Compound & System & Method & Remark & Result \\
\hline
H_i near the a-HfO$_{2}$/a-InGaZn$_{4}$O$_{7}$ interface & 4.7 Å into the amorphous HfO2 from interface 1, bonded to 1 O at charge +1, bonded to 3 Hf at charge -1 & HSE06 hybrid DFT & one site in one model; a metastable level; this method missed its lab check & defect level (0/-1) above E$_{V}$ of a-InGaZn$_{4}$O$_{7}$ 1.25 eV; trap depth below the conduction band of amorphous InGaZn$_{4}$O$_{7}$, 0/-1 transition 1.23 eV; defect level (0/-1) above E$_{V}$ of a-HfO$_{2}$ 1.09 eV; trap depth below the conduction band of amorphous HfO$_{2}$, 0/-1 transition 4.47 eV \\
O vacancy decorated with 2 H atoms near the amorphous Al$_{2}$O$_{3}$/amorphous InGaZn$_{4}$O$_{7}$ interface & 0.2 Å into the amorphous Al2O3 from interface 1 & TASK & one site in one model; one charge is only metastable; the same calculation in HSE06 missed its lab check & defect level (+1/0) above E$_{V}$ of a-InGaZn$_{4}$O$_{7}$ -0.06 eV \\